DFT results

BiSbS3 [#62] (wavelength: 980, thickness: 1500, diameter: 30, bias: 3, gap: HSE06, bands: hse06, hole mobility: 5.2) was studied in a photodiode's simulation (drift-diffusion from r²SCAN and HSE06, with an input set by hand) (remark: with an input set by hand), where its quantum efficiency at a wavelength of 980 nm equals 0.00 % and its efficiency-bandwidth product equals 0.00 GHz.

BaTe3 [#113] (wavelength: 980, thickness: 1500, diameter: 20, bias: 2, gap: HSE06, bands: hse06, hole mobility: 40) was studied in a photodiode's simulation (drift-diffusion from r²SCAN+rVV10 and HSE06, with an input set by hand) (remark: with an input set by hand), where its quantum efficiency at a wavelength of 980 nm equals 0.00 % and its efficiency-bandwidth product equals 0.00 GHz.